Calculated properties

crystal	symmetry	system	theory	isotropic surface stress f (tensile positive) [N/m]
LiRuIn2	Fm-3m	(100) surface, ending in half a plane of In over LiRu	DFT (r2SCAN)	1.1
tetragonal ErB2C2	P4/mbm, tetragonal	(101) surface, terminated by a half layer of Er over BC	DFT (r2SCAN)	1.6
cubic TaH2	Fm-3m, cubic	(110) surface, terminated by TaH2 over TaH2	DFT (r2SCAN)	0.4
C30H26Cu3N4O10	P-1	(11-1) surface, ending in H (out of C2H2) over COH3 (out of C2O3H4), H, CO2H (out of C2O3H4), 2 C, O, CuH, H, C2H (out of C2H2) and C3NH	r2SCAN+rVV10	0.1